Simulation summary

Formula, System, Method, Remark, Result
SiH2I2* dissociating to SiH2I* + I* on Co/Si-terminated CoSi(100) at 1.3 iPr-amd/nm², "1.56 nm² cell, iPr-amd: N,N'-diisopropylacetamidinate", r²SCAN+rVV10//rev-vdW-DF2, not checked against measurements; the slab's lower magnetic state isn't used, "surface reaction energy ΔE, each adsorbate in its own cell -1.15 eV"
coordination of the H3SiO4⁻ anion to [Fe(H3SiO4)(H2O)5]⁺ in water to yield neutral [Fe(H3SiO4)2(H2O)4] and release one H2O, "ligand, in any protonation state: silicate", ωB97M-V/C-PCM//B3LYP-D4 with no outer waters, the same calculation in ωB97M-V/SMD missed its lab check, log K for binding at 25 °C 10.4